r2SCAN meta-GGA gives Sr3Au [P4/mmm] a DOS at E<sub>F</sub> of 0.55 per eV per atom and a bare Sommerfeld coefficient of 5.16 mJ/(mol K²).
r2SCAN meta-GGA gives Ca3Ni6Ge2 [Im-3m] a DOS at E<sub>F</sub> of 0.57 per eV per atom and a bare Sommerfeld coefficient of 14.7 mJ/(mol K²).